Computed values

## 4H-carborundum [P63mc], substitutional Te on the C site (Te_C), 4H, C(k) site, neutral charge state
r2SCAN + T-matrix results
remark: not checked against measurements
minimum resonant phonon-scattering frequency, sharp or broad, from the phase shifts δ(ω): 4.0 THz